Crystal; Symmetry; System; Theory; Remark; log₁₀ c_v for 50% C trapping at 100 °C (c_v in vacancies per host atom); log₁₀ c_v for 50% C trapping at 400 °C (c_v in vacancies per host atom); log₁₀ c_v for 50% C trapping at 800 °C (c_v in vacancies per host atom)
hexagonal zirconium boride; P6/mmm; C bound to the Zr vacancy; r²SCAN; not checked against measurements; -16.1; -9.6; -6.7
hexagonal Ti₂AlN (titanium aluminum nitride); P6₃/mmc; C bound to the N vacancy; r²SCAN; "not checked against measurements; the lowest interstitial has a host atom off its site, which may take a high barrier to reach; in the undisturbed crystal it would dissolve less, bind to vacancies more strongly and perhaps move faster"; -48.7; -26.9; -16.8
cubic titanium(III) nitride; Fm3̄m; C bound to the Ti vacancy; RPBE on rescaled r2SCAN geometries; not checked against measurements; -14.5; -8.0; -4.9
cubic tungsten mononitride; Pm3̄m; C bound to the N vacancy; RPBE on rescaled r2SCAN geometries; not checked against measurements; -15.7; -9.1; -6.0